DFT results

According to r2SCAN+rVV10, the orthorhombic PbBr2(001)/monoclinic As2Te3(001) interface has a work of separation of 0.23 J/m2, a shortest nearest-neighbor distance across the interface of 3.23 Å and an interface dipole of 0.05 eV.

At the r2SCAN+rVV10 level, the α-CaF2(110)/rhombohedral LaAlO3(10-14) interface shows a work of separation of 1.04 J/m2, a shortest nearest-neighbor distance across the interface of 2.27 Å and an interface dipole of -1.62 eV.

At the DFT-r2SCAN level, Tc3Ir on an a-Al2O3 substrate (remark: a learned potential made the glass) shows a work function of the separated electrode of 4.305 eV and a W_sep (unrelaxed) of 2.057 J/m2.

At the DFT-HSE06 level, O on an interstitial site at the C54-TiSi2(010)/Si(001) interface (1.35×10¹⁴ atoms/cm²) (remark: the contact is strongly strained; an idealized interface; the same calculation in r2SCAN failed its lab check) shows a segregation energy from bulk Si of -0.61 eV, an impurity segregation energy at the interface with respect to bulk TiSi2 (C54) of -1.95 eV and a dopant redistribution energy from Si bulk into C54-TiSi2 bulk of 1.34 eV.